DFT results

## orthorhombic titanium diselenide in Pbcn, keeping the PbSe₂ lattice
HSE results
onset energy of strong light absorption (abs. coeff. 10/μm): 1.585 eV
reflectance (589 nm): 42.30 %
index of refraction at 589 nm: 3.824
index of refraction at 193 nm: 0.923
extinction coefficient κ (λ = 193 nm): 1.238
observed: unstrained TiSe2 (P-3m1): refractive index = 5.92

## monoclinic benzene (C6H6) in P21/c, +3% biaxial strain in the (001) plane
PBEsol+D3(BJ) results
electron band mass: 1.52 m0

## Hf3NbO8 in Cmmm, +3% uniaxial strain along [010]
PET-MAD-S 1.6 (machine-learned potential) results
energy relative to the unstrained structure: 16.52 meV/atom
uniaxial stress σ (positive in tension): 16.24 GPa

## trigonal TiW₂CrN₄ in P3m1, ordered P3m1 structure with 4% unlike-atom pairs
GGA-PBEsol results
density of states within about 0.4 eV of the Fermi energy: 0.618 states/eV per atom
near-EF spin polarization: 4.38 %
largest single-site spin moment (m_max): 0.231 μB
energy relative to the P3m1 ordering with 9% unlike pairs: 27.99 meV/atom

## tetragonal SrRu₂Ge₂ in I4/mmm
MACE-MPA-0 (machine-learned potential) results
E_form: -0.51 eV atom⁻¹

## orthorhombic ordered TiI₂.₅Br₀.₅ in Amm2, (001) biaxial strain, ε∥ = +3%, ε⊥ = 0
r²SCAN+D3(BJ) results
calculated VBM–CBM gap: 0.45 eV

## GdPd2Si2 in I4/mmm, -3% uniaxial strain along [001]
PBEsol+U results
density of states within about 0.2 eV of the Fermi energy: 0.450 states/eV per atom
near-EF spin polarization: -6.36 %
largest single-site spin moment (m_max): 6.906 μB

## hexagonal LuScH₂Br₄ in P-62m
HSE06+D3 results
ΔE relative to the P-6m2 configuration: -2.538 meV/atom